We ran DFT (LDA) on TaSnPt2Te8 (P2/m) and found that its electronic density of states near the Fermi level (within about 0.4 eV) is 0.576 states/eV per atom.
When Th2Zn17-type Th2Co17 is calculated with DFT-PBEsol, the electronic density of states near the Fermi level (within about 0.4 eV) is 1.228 states/eV per atom, the spin polarization around the Fermi energy is -57.90 % and the largest atomic spin magnetic moment is 1.608 Bohr magnetons.
When Nb2GaCo3 (P6_3/mmc) is calculated with rev-vdW-DF2, the electronic density of states near the Fermi level (within about 0.4 eV) is 1.268 states/eV per atom.
We ran DFT-r2SCAN on HfTa4NbC6 (P3m1) (+2.4% uniaxial strain along [11-20]) and found that its electronic density of states near the Fermi level (within about 0.4 eV) is 0.290 states/eV per atom.
When CoNi3Si8 (Pm-3m) is calculated with DFT-r2SCAN (remark: doubtful), the electronic density of states near the Fermi level (within about 0.4 eV) is 0.138 states/eV per atom.
When Nb3MoS2Se6 (P3m1) is calculated with DFT (LDA) (remark: doubtful), the electronic density of states near the Fermi level (within about 0.4 eV) is 0.553 states/eV per atom.
When W3Mo5N8 (P3m1) is calculated with DFT-PBEsol (remark: doubtful: the average over energy may be far from the value at the Fermi level itself, and can even change the other way), the electronic density of states near the Fermi level (within about 0.4 eV) is 0.401 states/eV per atom.
When VNb2TaO8 (Pm) (under +2.25% shear between [010] and [100]) is calculated with WC, the electronic density of states near the Fermi level (within about 0.4 eV) is 0.477 states/eV per atom, the spin polarization around the Fermi energy is 33.55 % and the largest atomic spin magnetic moment is 1.764 Bohr magnetons.